When CrGe (P6/mmm) is calculated with GGA-PBEsol, the DOS within ~0.2 eV of E_F is 0.834 states/eV per atom.
When P substituting for C (site 1 of 5) in WSi4C5 (R3m) (20% P) is calculated with AM05 (remark: doubtful: the average over energy may be far from the value at the Fermi level itself, and can even change the other way), the DOS within ~0.4 eV of E_F is 0.187 states/eV per atom.
We ran r²SCAN on a (001) slab of FeNaGe₂O₆ (C2/c, no. 15) (film 10.5 angstroms in thickness) (remark: not the ground state) and found that its calculated VBM–CBM gap is 0.31 eV.
When the point defect P_O (next to 1 Mg and 3 Nb) in Nb₆Mg₃O₁₁ (P3̄m1, no. 164) (substituted fraction x = 1/22) is calculated with PBEsol+DMFT, the largest long-lived d-shell local moment in the paramagnetic state is 0.085 Bohr magnetons and the largest equal-time local magnetic moment of any d shell is 1.548 Bohr magnetons.
We ran GGA-PBEsol on a (100)-oriented film of Y₂MgS₃ (≈8-Å-thick layer, film plane {110} in the underlying cubic frame, outermost Y exchanged for Sc) and found that its calculated VBM–CBM gap is 0.00 eV.
When the point defect Zn_Sb in a sheet of SbBO₃ (substituted fraction x = 1/6) is calculated with GGA-PBEsol (remark: doubtful), the substitution energy E_sub is 1.67 eV.
We ran r2SCAN+D3(BJ)-ATM on ordered Hg₀.₄Zn₀.₆Se₀.₆Te₀.₄ (Cm, no. 8) (remark: doubtful) and found that its harmonic mean of the directional hole effective masses is 0.122 m_e.
We ran GGA-PBEsol on the point defect Al_Ga (12-fold site) in Ga₅PtU (P4/mmm, no. 123) (5% Al-doped) (remark: not the ground state) and found that its DOS within ~0.4 eV of E_F is 0.965 states/eV per atom, its electron spin polarization in an energy window around E_F is 40.73 % and its maximum local spin moment is 0.877 Bohr magnetons.
When ordered Rb₀.₅Na₀.₅Mg₀.₇₅Cd₀.₂₅Bi (Fmm2, no. 42) is calculated with PET-MAD-S 1.6 (machine-learned potential), the bulk modulus K is 19 GPa.
We ran GGA-PBEsol on Y5Sb3 (P63/mcm) and found that its DOS within ~0.4 eV of E_F is 0.777 states/eV per atom.
We ran SevenNet-0 (machine-learned potential) on Mg2Pd4In3 (P-3m1) (remark: without LO-TO splitting) and found that its top zone-centre optical mode is 209 cm^-1.
When a (101)-oriented film of Ru₂WTa₃ (≈9-Å-thick layer, film plane {310} in the underlying cubic frame, outermost Ru exchanged for Cu) is calculated with HSE03, the calculated VBM–CBM gap is 0.00 eV.
When Se substituting for P in BaIrP (P213) (1 in 8) is calculated with r2SCAN+SOC, the DOS within ~0.4 eV of E_F is 0.267 states/eV per atom.
We ran BEEF-vdW on the point defect F_O (next to 2 Fe and 2 Ti) in Ti₂FeO₅ (P1̄, no. 2) (substituted fraction x = 1/20) and found that its net μ_spin per cell is 1.001 Bohr magnetons and its maximum local spin moment is 3.568 Bohr magnetons.
We ran r2SCAN+rVV10 on the point defect Mo_Se⁰ (site 3 of 7) in ordered W₀.₂₅Mo₀.₇₅S₀.₂₅Se₁.₇₅ (P3m1, no. 156) (36-atom supercell, elemental reference states) and found that its E_f is 4.85 eV.
When the (110) surface of Cs2KIrF6 (Fm-3m) (6.4 Å film) is calculated with GGA-PBEsol, the ionization energy is 3.57 eV.
We ran GGA-PBEsol on Cd2MgZn5Te8 (Cm) and found that its electron effective mass m* is 0.08 m_e.
We ran PET-MAD-S 1.6 (machine-learned potential) on a neutral Ti-on-Ta antisite in Ti2Ta3Ge3 (P63/mcm) (32-atom cell, from the pure elements) (remark: doubtful: the cells may differ in a second way, such as a distortion that only some of them made, so their differences needn't come from the stated change) and found that its E_f is -0.59 eV.
We ran GGA-PBEsol on a (010) slab of CoMoNbTi (Imm2, no. 44) (film 6.4 angstroms in thickness) and found that its DOS within ~0.2 eV of E_F is 1.319 states/eV per atom.
We ran r²SCAN on Ga4AlIn3As4Sb4 (Cm) and found that its mean separation ⟨d⟩ between aluminum and its 4 closest neighbors is 2.611 Å and its mean separation ⟨d⟩ between indium and its 4 closest neighbors is 2.717 Å.
When a sheet of SnTiNb2S8 (C2) (1 layer) is calculated with r2SCAN+D3(BJ), the work function φ is 5.56 eV.
When Sn₂Ge₂Si₉C (Cm, no. 8) is calculated with BEEF-vdW (remark: doubtful: it includes the strain energy of another functional's geometry), the mixing enthalpy with respect to Cm Ge₄Si₉C and Cm Sn₄Si₉C is 7.555 meV per atom.
We ran r²SCAN on a (010)-oriented film of RuCs₄O₄ (about 13 Å thick, orientation given in the ordered crystal's axes, with sulfur in place of the outermost oxygen) and found that its DOS within ~0.2 eV of E_F is 0.298 states/eV per atom and its electron spin polarization in an energy window around E_F is -2.28 %.
We ran GGA-PBEsol on the point defect Cu_Ge⁰ in MnCu₂GeS₄ (Pmn2₁, no. 31) (32-atom supercell) and found that its calculated HOMO-LUMO energy gap ΔE_HL is 0.000 eV.
When a (001) slab of TlAg₂AsS₄ (I222, no. 23) (film 12.1 angstroms in thickness) is calculated with GGA-PBEsol, the electron affinity χ is 4.39 eV.
When a (101) slab of Al₄ZnIr₅ (P4/mmm, no. 123) (film 11.7 angstroms in thickness) is calculated with GAM (remark: doubtful: it includes the strain energy of another functional's geometry), the surface energy is 3.24 J m⁻².
When the point defect Va_O⁰ (site 2 of 8) in SnGa₂Mg₃O₈ (Cm, no. 8) (28-atom supercell, elemental reference states) is calculated with HSE, the E_f is 4.83 eV.
We ran GGA-PBEsol on ordered SnAs₀.₈P₀.₂ (I4/mmm, no. 139) and found that its wavenumber of the lowest-lying optical phonon at the Brillouin zone centre (negative if imaginary) is 33.61 cm^-1.
When a (110)-oriented film of BiAu (thickness of about 10 Å, with substitution of the outermost Au by Cu) is calculated with GGA-PBEsol (remark: doubtful), the DOS within ~0.2 eV of E_F is 0.577 states/eV per atom.
We ran HISS on a (001) slab of RhLaGe₂ (Cmcm, no. 63) (film 6.5 angstroms in thickness) (remark: doubtful: it includes the strain energy of another functional's geometry) and found that its surface energy is 1.22 J m⁻².
When MoW₅V₆ (Immm, no. 71) is calculated with r²SCAN, the unit-cell parameter a is 4.341 Å, the unit cell dimension b is 6.132 Å, the unit-cell edge length c is 12.97 Å, the mass per unit volume is 12.71 g/cm3, the ⟨d_NN⟩ is 2.647 Å and the shortest interatomic distance d_min is 2.643 Å.
We ran TM on Sn5BiSe6 (C2/m) and found that its DOS within ~0.4 eV of E_F is 0.313 states/eV per atom.